r²SCAN predicts that Ta3Sn(210) surface (No. 223) has a workfunction of 4.32 eV.

r²SCAN gives Hf6NiAl2(120) surface (No. 40) (spin-restricted) a surface energy of 2.09 J/m2.

r²SCAN predicts that Li2GeVO5 (No. 129) has an atomic volume of 10.6 Å³/atom.

r²SCAN gives PbZrF6 (Cmme) an atomic volume of 14.1 Å³/atom.

r²SCAN predicts that LuFe6Sn6 (No. 191) has an atomic volume of 17.3 Å³/atom.

r²SCAN predicts that Ag2MgSnSe4 (P-42m) has a B0 of 49 GPa.

r²SCAN predicts that ScNi5(21-31) surface (No. 191) has a workfunction of 4.36 eV.

r2SCAN+rVV10 gives Cd2Sn2As3P (No. 5) a B0 of 60 GPa.

r²SCAN gives LiAu7Al2(105) surface (No. 139) a surface energy of 0.91 J/m2.

diffusion Monte Carlo on cohesion (with LDA's fixed nodes, against r2SCAN) predicts that gamma-lithium iodate has a cohesive energy correction ΔE_coh from diffusion quantum Monte Carlo of -0.11 eV atom⁻¹.

r²SCAN predicts that LiYRuH6(110) surface (No. 216) has an ionization potential (IP) of 5.31 eV.

r²SCAN predicts that the (20-1) surface of FeNi5 (C2/m) has a surface energy of 2.18 J/m2.